Calculated properties

KNaF2 in R-3m | PBE+D3(BJ) | min. optical phonon freq. at Γ (imag. as negative): 139.9 cm^-1